DFT results

- S4 Se6 Sn4 Zr1 (#156): rVV10 K_0 35 GPa